DFT results

BiInS3 [Pnma]
functional: hybrid DFT (HSE06)
E_form: -0.52 eV per atom

GaAlSe3 [R3c], (11-20) surface, 9.7 Å film
functional: DFT-PBEsol
remark: doubtful: the cells may differ in a second way, such as a distortion that only some of them made, so their differences needn't come from the stated change
calculated direct gap Eg,dir: 1.422 eV

Ti2Pd, (101) surface slab, about 12 Å thick, with Hf for the outermost Ti
functional: optPBE-vdW
DOS within ~0.2 eV of EF: 0.892 states/eV per atom

Hf4RhZn [P4/mmm], point defect Ti_Hf (13-fold site), 1 in 16
functional: r²SCAN+D3(BJ)
substitution energy: 0.20 eV